Simulation summary

At the r2SCAN+rVV10 level, the reaction O-W(NtBu)2(NMe2)* + H2 → O-WH(NtBu)2* + HNMe2 (co-reactant's ligand exchange; following O-H* + W(NtBu)2(NMe2)2 → O-W(NtBu)2(NMe2)* + HNMe2; the grafted W is bonded to one O of the surface) on (101)-oriented alpha-cristobalite SiO₂ with a silanol number of 4.9 OH/nm2 (all single silanols) (1.63 nm² cell) (remark: charges from the smooth valence density) shows a q_Bader(reacting W) at the TS of 2.50 e and a q_Bader(reacting N) at the TS of -1.25 e.